formula & case & theory & remark & change from spin-orbit coupling in the Fermi level's depth in the band (undoped host with as many electrons in rigid bands) [eV] \\
\hline
GaP:Se (F-43m, [Se] = 1.5×10²¹ cm⁻³, 6.25% of the P sublattice) & neutral dopants in a periodic supercell, undoped r2SCAN lattice parameters & DFT-r2SCAN & not checked against measurements & 0.000 \\